Simulation summary

LiOsO4 (space group P2/c, #13)
functional: r2SCAN
imaginary dielectric function ε2 (interband only) at 3 eV: 6.1
imaginary dielectric function ε2 (interband only) at 5 eV: 3.0

Y4PtIn (space group F-43m, #216)
functional: r2SCAN
imaginary dielectric function ε2 (interband only) at 3 eV: 9.3
imaginary dielectric function ε2 (interband only) at 5 eV: 7.5

SrMg3Au2 (space group P6/mmm, #191)
functional: r2SCAN
imaginary dielectric function ε2 (interband only) at 0.5 eV: 95
imaginary dielectric function ε2 (interband only) at 0.75 eV: 75
imaginary dielectric function ε2 (interband only) at 1 eV: 49
imaginary dielectric function ε2 (interband only) at 1.25 eV: 26
imaginary dielectric function ε2 (interband only) at 1.5 eV: 17
imaginary dielectric function ε2 (interband only) at 2 eV: 9.1

SrAu5Al2 (space group Immm, #71)
functional: r2SCAN
imaginary dielectric function ε2 (interband only) at 3 eV: 5.1
imaginary dielectric function ε2 (interband only) at 5 eV: 4.6

SrMnC (space group P4/nmm)
functional: r2SCAN+rVV10
imaginary dielectric function ε2 (interband only) at 3 eV: 5.4
imaginary dielectric function ε2 (interband only) at 5 eV: 5.1

La2IrZnIn (space group P21/m, #11)
functional: r2SCAN
imaginary dielectric function ε2 (interband only) at 0.5 eV: 64
imaginary dielectric function ε2 (interband only) at 0.75 eV: 59
imaginary dielectric function ε2 (interband only) at 1 eV: 38
imaginary dielectric function ε2 (interband only) at 1.25 eV: 30
imaginary dielectric function ε2 (interband only) at 1.5 eV: 22
imaginary dielectric function ε2 (interband only) at 2 eV: 20

SmPd2Ge (space group Pnma, #62)
functional: r2SCAN
imaginary dielectric function ε2 (interband only) at 0.5 eV: 49
imaginary dielectric function ε2 (interband only) at 0.75 eV: 35
imaginary dielectric function ε2 (interband only) at 1 eV: 30
imaginary dielectric function ε2 (interband only) at 1.25 eV: 27
imaginary dielectric function ε2 (interband only) at 1.5 eV: 25
imaginary dielectric function ε2 (interband only) at 2 eV: 23

Zr3Co2Au3 (space group P-62m)
functional: r2SCAN
imaginary dielectric function ε2 (interband only) at 0.5 eV: 70
imaginary dielectric function ε2 (interband only) at 0.75 eV: 42
imaginary dielectric function ε2 (interband only) at 1 eV: 36
imaginary dielectric function ε2 (interband only) at 1.25 eV: 34
imaginary dielectric function ε2 (interband only) at 1.5 eV: 30
imaginary dielectric function ε2 (interband only) at 2 eV: 21

Ca3HfPd4 (space group P4/mmm, #123)
functional: r2SCAN
imaginary dielectric function ε2 (interband only) at 0.5 eV: 41
imaginary dielectric function ε2 (interband only) at 0.75 eV: 76
imaginary dielectric function ε2 (interband only) at 1 eV: 56
imaginary dielectric function ε2 (interband only) at 1.25 eV: 28
imaginary dielectric function ε2 (interband only) at 1.5 eV: 15
imaginary dielectric function ε2 (interband only) at 2 eV: 7.9

Ni2PdP (space group Cmcm, #63)
functional: r2SCAN
imaginary dielectric function ε2 (interband only) at 0.5 eV: 40
imaginary dielectric function ε2 (interband only) at 0.75 eV: 45
imaginary dielectric function ε2 (interband only) at 1 eV: 35
imaginary dielectric function ε2 (interband only) at 1.25 eV: 28
imaginary dielectric function ε2 (interband only) at 1.5 eV: 28
imaginary dielectric function ε2 (interband only) at 2 eV: 16

Y2TaB6 (space group P6/mmm, #191)
functional: r2SCAN
imaginary dielectric function ε2 (interband only) at 0.5 eV: 5.3
imaginary dielectric function ε2 (interband only) at 0.75 eV: 6.5
imaginary dielectric function ε2 (interband only) at 1 eV: 10
imaginary dielectric function ε2 (interband only) at 1.25 eV: 12
imaginary dielectric function ε2 (interband only) at 1.5 eV: 16
imaginary dielectric function ε2 (interband only) at 2 eV: 18

Sr2Ag3GaAl4 (space group P-4m2, #115)
functional: r2SCAN
imaginary dielectric function ε2 (interband only) at 3 eV: 9.4
imaginary dielectric function ε2 (interband only) at 5 eV: 4.2

As2Te5 (space group C2/m, #12)
functional: r2SCAN+rVV10
imaginary dielectric function ε2 (interband only) at 0.5 eV: 16
imaginary dielectric function ε2 (interband only) at 0.75 eV: 21
imaginary dielectric function ε2 (interband only) at 1 eV: 21
imaginary dielectric function ε2 (interband only) at 1.25 eV: 24
imaginary dielectric function ε2 (interband only) at 1.5 eV: 24
imaginary dielectric function ε2 (interband only) at 2 eV: 24

Na4ZnCr3O8 (space group R-3m, #166)
functional: r2SCAN+U
imaginary dielectric function ε2 (interband only) at 3 eV: 0.29
imaginary dielectric function ε2 (interband only) at 5 eV: 3.1

Pt9GaAl2 (space group P4/mmm)
functional: r2SCAN
imaginary dielectric function ε2 (interband only) at 3 eV: 16
imaginary dielectric function ε2 (interband only) at 5 eV: 6.5

Sr5Ag3 (space group I4/mcm, #140)
functional: r2SCAN
imaginary dielectric function ε2 (interband only) at 3 eV: 3.2
imaginary dielectric function ε2 (interband only) at 5 eV: 2.2

MoNi2Au (space group P4/mmm)
functional: r2SCAN
imaginary dielectric function ε2 (interband only) at 3 eV: 20
imaginary dielectric function ε2 (interband only) at 5 eV: 6.6

ScTi2NiIr2Al3 (space group Amm2, #38)
functional: r2SCAN
imaginary dielectric function ε2 (interband only) at 3 eV: 18
imaginary dielectric function ε2 (interband only) at 5 eV: 9.3

SnAs3 (space group Pmm2, #25)
functional: r2SCAN
imaginary dielectric function ε2 (interband only) at 0.5 eV: 30
imaginary dielectric function ε2 (interband only) at 0.75 eV: 14
imaginary dielectric function ε2 (interband only) at 1 eV: 13
imaginary dielectric function ε2 (interband only) at 1.25 eV: 20
imaginary dielectric function ε2 (interband only) at 1.5 eV: 31
imaginary dielectric function ε2 (interband only) at 2 eV: 29

Mg5Cu4Zn (space group P4/mmm, #123)
functional: r2SCAN
imaginary dielectric function ε2 (interband only) at 3 eV: 4.0
imaginary dielectric function ε2 (interband only) at 5 eV: 2.9

SrMg5Zn3 (space group Cmcm, #63)
functional: r2SCAN
imaginary dielectric function ε2 (interband only) at 0.5 eV: 137
imaginary dielectric function ε2 (interband only) at 0.75 eV: 70
imaginary dielectric function ε2 (interband only) at 1 eV: 39
imaginary dielectric function ε2 (interband only) at 1.25 eV: 28
imaginary dielectric function ε2 (interband only) at 1.5 eV: 25
imaginary dielectric function ε2 (interband only) at 2 eV: 16

BaSnAsO (space group P63mc, #186)
functional: r2SCAN+rVV10
imaginary dielectric function ε2 (interband only) at 0.5 eV: 0.07
imaginary dielectric function ε2 (interband only) at 0.75 eV: 0.00
imaginary dielectric function ε2 (interband only) at 1 eV: 0.00
imaginary dielectric function ε2 (interband only) at 1.25 eV: 0.00
imaginary dielectric function ε2 (interband only) at 1.5 eV: 0.00
imaginary dielectric function ε2 (interband only) at 2 eV: 6.1

Zn3Al2 (space group R-3m, #166)
functional: r2SCAN
imaginary dielectric function ε2 (interband only) at 0.5 eV: 110
imaginary dielectric function ε2 (interband only) at 0.75 eV: 87
imaginary dielectric function ε2 (interband only) at 1 eV: 71
imaginary dielectric function ε2 (interband only) at 1.25 eV: 52
imaginary dielectric function ε2 (interband only) at 1.5 eV: 36
imaginary dielectric function ε2 (interband only) at 2 eV: 33

Ti3Pd3GeSi2 (space group P-62m)
functional: r2SCAN
imaginary dielectric function ε2 (interband only) at 0.5 eV: 43
imaginary dielectric function ε2 (interband only) at 0.75 eV: 42
imaginary dielectric function ε2 (interband only) at 1 eV: 34
imaginary dielectric function ε2 (interband only) at 1.25 eV: 29
imaginary dielectric function ε2 (interband only) at 1.5 eV: 32
imaginary dielectric function ε2 (interband only) at 2 eV: 20